Calculated properties

compound & case & functional & remark & result \\
\hline
interstitial H near the interface of Al2O3 on cation-terminated In0.5Ga0.5As(001) & 4.4 Å into the amorphous Al2O3 from interface 1, the upper cation-terminated (001) face of In0.5Ga0.5As against Al2O3, bonded to 1 O at charge +1, bonded to 1 Al at charge -1 & TASK & one site in one model; one charge is only metastable; the same calculation in HSE06 missed its lab check & (0/-1) charge transition level above the VBM of In0.5Ga0.5As -0.90 eV \\
In vacancy near the interface of pseudomorphic In0.5Ga0.5As on InP(001) & 5.1 Å into the In0.5Ga0.5As from interface 1, at a site bonded to 4 As & HSE06 & one site in one model; the defect moves or rebonds away from this site; not converged with the cell's size; this method missed its lab check & (+3/+1) charge transition level above the VBM of In0.5Ga0.5As 0.02 eV; CTL (+3/+1) depth below the In0.5Ga0.5As CBM 0.49 eV; (+3/+1) charge transition level above the VBM of InP 0.48 eV; CTL (+3/+1) depth below the InP CBM 0.84 eV; (+1/-2) charge transition level above the VBM of In0.5Ga0.5As 0.49 eV; CTL (+1/-2) depth below the In0.5Ga0.5As CBM 0.03 eV \\